CoPdPt14 in Amm2 by r2SCAN → mean Bader charge (Co) 0.79 e, mean Bader charge (Pd) 0.10 e, mean Bader charge (Pt) -0.06 e
dithallium pentasulfide in P212121 by r2SCAN+rVV10 shifted to the HSE06 gap → refractive index at 589 nm (along a) 3.00, refractive index at 589 nm (along b) 2.86, refractive index at 589 nm (along c) 2.91
InGaVF6 in P312 by r2SCAN+U → electron density of states mass 1.4 m_e, effective density of conduction states at 300 K 4.3e+19 per cm³, distance to the next conduction band of its spin 0.06 eV, hole density of states mass 31 m_e, effective density of valence states at 300 K 4.4e+21 per cm³, distance to the next valence band of its spin 0.00 eV
GeSb4S7 in P-3m1 by HSE06 → calculated least direct gap 0.79 eV, calculated band gap with spin-orbit coupling 0.70 eV, calculated least direct gap with spin-orbit coupling 0.70 eV
NiLi5F8 in Cmmm by r2SCAN+U → electron mass (along c) 2.8 m_e, electron mass (along a) 3.6 m_e
RbPTeO5 in P-1 by r2SCAN shifted to the HSE06 gap → onset of direct absorption at 1 per μm 5.41 eV, calculated onset above band gap 0.10 eV, onset of direct absorption at 10 per μm 5.60 eV, direct absorption at 589 nm 0.00 per μm, efficiency of an ideal solar cell 0.5 μm thick by direct absorption 0.0 %
PdY2SrO6 in P21/c by HSE06 → calculated least direct gap 3.57 eV, calculated band gap with spin-orbit coupling 3.40 eV
GaCo2Y in R-3m by r2SCAN → unscreened plasma energy of free electrons 4.56 eV, least unscreened plasma energy over polarisations 3.58 eV, lowest plasmon 13.78 eV, plasmonic quality −ε1/ε2 at 633 nm 0.24, sunlight absorbed by an opaque piece 42 %, daylight through a 10 nm film 32 %